DFT results

r2SCAN+rVV10 predicts that a free-standing (010) slab of monoclinic (P21/c) ZrO2 with 6 cation layers (NH groups replacing surface oxygen one for one, 2 per 27 Å² on each face) (remark: not checked against measurements; sensitive to the arrangement of H) has an absolute vacuum-level difference between the two surfaces of 0.00 eV and an ionization energy shift with respect to the bare film (referenced to the bulk band edge, average of both faces) of -2.13 eV.
DFT-r2SCAN predicts that interstitial B at the Σ5 (210)[001] symmetric tilt grain boundary in CsCl-type RuAl (one solute atom per 1.19 nm²) (remark: not checked against measurements) has a segregation energy at the most stable site, relative to an interstitial site in bulk RuAl (negative = favourable) of -1.20 eV.
r2SCAN+rVV10 predicts that the band of the rock of SiH3 bonded to Si (mixed with the motion of the slab's own bonds; 4 modes per cell) at the reacting site after the step Si2H6(g) → SiH3* + SiH3* (at the two atoms of one dimer (bare Si and bare Si)) on H/Si(001)-(2×1) (fully covered apart from the reacting sites) (supercell cross-section 2.4 nm²) (remark: the product may have lower forms) has an ω_harm (lowest mode of the band) of 514 cm-1 and a harmonic vibrational frequency of the band's highest mode of 530 cm-1.
r2SCAN+rVV10 predicts that a surface O atom (bonded to H and 2 Hf; donating an H bond to O; 0.9 Å below the surface's top heavy atom; one of 4 alike) of aminated m-HfO2(001) surface with bridging NH2 and bridging OH coverages of 3.8 and 3.8 nm⁻², respectively (remark: the surface is metastable, as it has a lower form) has a r(O-H) of 0.99 Å, a length of the shortest oxygen–hafnium bond of 2.14 Å, a d_max(O–Hf) of 2.17 Å and a H···O hydrogen-bond length (as donor) of 1.71 Å.
PBE0-D3(BJ)//ωB97X-D3(BJ) gives the gas-phase dissociative ionization e⁻ + TiCpBr2 → TiBr2⁺ + Cp + 2 e⁻ (remark: not checked against measurements) a thermochemical threshold at 0 K of 11.95 eV.
DFT-r2SCAN gives a Zn atom (bonded to 4 O; 2.37 Å from the defect) at interstitial H (charge -1; as a hydroxyl; nearest metals Zn at 2.4 Å, Zn at 2.6 Å, Ga at 2.7 Å, In at 2.8 Å and In at 2.8 Å) in amorphous mixed oxide of indium, gallium and zinc in the atomic proportions 4:2:3 (remark: not checked against measurements; a learned potential made the glass; metals trap two of the electrons, and in HSE06 such forms are almost never as stable as charge +1; without the cell's charged background, about 0.2 eV higher per unit of positive charge; with the core hole its sign may differ) an initial-state Zn 1s core-level binding energy shift relative to the Zn average in the defect-free film of 0.10 eV and a Zn 1s binding energy shift in the initial-state approximation, relative to the same atom without the defect of -0.56 eV.
optB88-vdW//rev-vdW-DF2 predicts that the bond scission of adsorbed WOCl4 that gives WCl4* and O* on tungsten (110) (remark: this method puts whole depositions too far uphill) has a ΔE of reaction with adsorbates at infinite separation of -1.04 eV.
RPBE on r2SCAN geometries gives Au substituted at the Ta position in non-crystalline Cu50Ta50 (average over sites) (remark: not checked against measurements; a learned potential made the glass; only 2 sites gave a value; sites were chosen for an easy hop of the host's atom) a binding energy with an adjacent tantalum vacancy, positive when binding is favorable of 0.07 eV and a barrier to jump into a neighbouring Ta vacancy of 0.46 eV.
r2SCAN+rVV10 gives atomic O adsorbed on fluorinated α-Al2O3(0001), with 5.1 terminal F and 5.1 bridging F per nm² (adsorbate density 0.73 nm^-2) (remark: a bond of the surface opens) a net Bader charge of the adsorbate of -0.71 e, a vacuum level shift upon adsorption of 0.04 eV and an adsorbate magnetic moment, Hirshfeld spin analysis, magnitude of 0.00 μB.
DFT-r2SCAN gives InAs:Zn (F-43m, [Zn] = 1.1×10²¹ cm⁻³, 6.25% of the In sublattice) (ordered neutral dopants, r2SCAN+rVV10 lattice parameters of the pristine host, spin-orbit coupling neglected) (remark: not checked against measurements) an Ω_cell × rms hole–dopant matrix element Mkk′ for k and k′ 0.73 Å⁻¹ apart at 0.26 eV from the band edge of 36 eV Å³.
HSE06 on r2SCAN geometries gives an O atom (bonded to 3 In and 1 Zn; 2.86 Å from the defect) at an O vacancy holding one H (charge +1; as H on metal; the missing O was bonded to 1 In, 1 Ga and 2 Zn; nearest metals Ga at 1.9 Å, In at 2.3 Å, Zn at 2.6 Å, Zn at 3.1 Å and In at 3.6 Å) in am-InGaZnO4 (remark: such values missed their lab check; a learned potential made the glass; includes a lasting rearrangement of the glass; the sign means little, as η is near 1) a C_Q(¹⁷O) of 1.58 MHz.
RPBE-D3//r2SCAN+rVV10 predicts that adsorbed N2O on a dried amorphous SiO2 surface having strained, exposed Si atoms and 1.4 free OH groups per nm² (not dissociated, surface concentration 0.69E14 cm-2) (remark: the same calculation in r2SCAN+rVV10 missed its lab check; one small patch, and a learned potential made the glass; the surface is metastable, as it has a lower form) has an adsorption energy, negative when adsorption is favourable of -0.19 eV.
ωB97M-V/C-PCM//B3LYP-D4 predicts that the aqueous cleavage of the Ga-O bond of [Ga(OH)3-OSi(OH)3]⁻ (a cluster model of a silicate of Ga) by water (microsolvated by 3 additional waters, hydrolysis in pure water) (remark: this method missed its lab check; the change with temperature is unreliable; the metal has fewer neighbors than in many solids, so may react far more easily than its film; the metal may hold too few waters; ωB97M-V's barriers on metals are below measured ones; forms with a further bridge, which can be much lower, were left out) has a log₁₀(k_TST/s⁻¹) per bond (pure H₂O, 80 °C) of 1.2 and a log₁₀(k_TST/s⁻¹) per bond (pure H₂O, 160 °C) of 1.5.
ωB97M-V//ωB97X-D3(BJ) gives the gas-phase dissociative ionization e⁻ + n-C5H12 → nBu⁺ (rearranged) + CH3 + 2 e⁻ (parent molecule: pentane) a thermochemical threshold at 0 K of 10.73 eV.
HSE06 + transition-state theory with a kT/h prefactor gives a Si dangling bond (three O back bonds) near the interface of SiO2 with the polar faces of 4H-SiC (4.6 Å into the amorphous SiO2 from interface 1, the Si face, (0001), of 4H-SiC against SiO2, total charge 0, reaction: Si-H + H′2 → Si-H′ + HH′) (remark: one path at one site in one model; this method missed its lab check) a log10(k_forward [s⁻¹]), ZPE included, at 125 °C of -23.9, a log10(k_forward [s⁻¹]), ZPE included, at 400 °C of -8.6, a log10 kr (s⁻¹, ZPE-corrected, T = 125 °C) of -23.7 and a log10 kr (s⁻¹, ZPE-corrected, T = 400 °C) of -8.5.
DFT-r2SCAN gives nickel monosilicide [Pnma, no. 62] (MnP-type, b < a < c, equibiaxial tensile strain in the (100) plane, relaxed along the plane normal) a Ni–Ni bond length (most elongated bond, biaxial strain ε = 6.7%) of 3.032 Å, a Ni–Ni bond length (most elongated bond, biaxial strain ε = 7%) of 3.061 Å, a Ni–Ni bond length (most elongated bond, biaxial strain ε = 7.2%) of 3.087 Å, a Ni–Ni bond length (most elongated bond, biaxial strain ε = 7.5%) of 3.144 Å and a Ni–Ni bond length (most elongated bond, biaxial strain ε = 8%) of 3.206 Å.